Q: What does r2SCAN on r2SCAN+rVV10 geometries give for a freestanding rutile-type TiO2 (P42/mnm) nanosheet with (110) faces and a thickness of 6 cation layers (unpassivated slab, 2×1 in-plane supercell, 1 Ge in place of Ti per 38 Å², dopants in the second cation plane) (remark: the same calculation in r2SCAN+rVV10 missed its lab check)?
A: The Ge segregation energy relative to the film centre, negative when favourable is -0.015 eV per Ge.